Simulation summary

According to DFT (LDA), Ge2NiF6 in P-3 has a volume of 12.2 Å3/atom.